DFT results

compound & space group & theory & calculated widest gap near the Fermi level [eV] & calculated gap between filled and empty levels [eV] \\
\hline
CaIn2O6Ti & #146 & OFR2 & 2.819 & 2.819 \\